Calculated properties

crystal	space group	case	theory	average volume per atom [Å3/atom]
rhombohedral ordered Ge0.2Si0.8C	R3m	-	PET-OMAD-S (machine-learned potential)	10.7
trigonal ordered MoSe0.5Te1.5	P3m1	-3% uniaxial strain along [0001]	DFT (LDA)	22.0
orthorhombic Hf2NbTi5Si8	Pmm2	-	DFT (r2SCAN)	15.6
RuCo2PtSi8	R3m	-	SevenNet-0 (machine-learned potential)	14.2